Al3InSe4 (P1) was studied in DFT (LDA) (remark: doubtful: it includes the strain energy of another functional's geometry), where its mixing energy relative to InSe and AlSe in the C2/m structure equals 0.187 meV/atom.